First-principles data

According to r2SCAN+rVV10, SbP$_5$ [Cm] (temp. 600 K) has a lattice thermal conductivity within one 100 nm grain (a) of 0.98 W/(m K), a lattice thermal conductivity within one 100 nm grain (b) of 6.4 W/(m K) and a lattice thermal conductivity within one 100 nm grain (c) of 0.46 W/(m K).
According to r2SCAN meta-GGA, RbGaPH [P3m1] (temp. 300 K) has a lattice thermal conductivity within one 100 nm grain (a) of 2.6 W/(m K), a lattice thermal conductivity within one 100 nm grain (b) of 2.6 W/(m K) and a lattice thermal conductivity within one 100 nm grain (c) of 1.6 W/(m K).
According to r2SCAN meta-GGA, Al(TeO$_3$)F [P2$_1$/c] (temp. 600 K) has a lattice thermal conductivity within one 100 nm grain (a) of 3.3 W/(m K), a lattice thermal conductivity within one 100 nm grain (b) of 3.5 W/(m K) and a lattice thermal conductivity within one 100 nm grain (c) of 3.5 W/(m K).
According to r2SCAN+rVV10, RbMnSb (rubidium manganese antimonide) [P4/nmm] (temp. 300 K) has a lattice thermal conductivity within one 100 nm grain (a) of 3.2 W/(m K), a lattice thermal conductivity within one 100 nm grain (b) of 3.2 W/(m K) and a lattice thermal conductivity within one 100 nm grain (c) of 0.93 W/(m K).